Simulation summary

crystal & system & functional & C_Q(⁶⁹Ga) [MHz] & net unpaired spin inside the atomic Voronoi polyhedron [electrons] \\
\hline
alpha-GaN & Ca_Ga–Mg_Ga complex, charge -1, spin 1/2, about Cs symmetry, nucleus: Ga with 4 N at 1.93 to 1.95 Å, 4.65 Å from the atom with the most spin, mean of 2 alike & r²SCAN on HSE06 geometries & -3.45 & 0.003 \\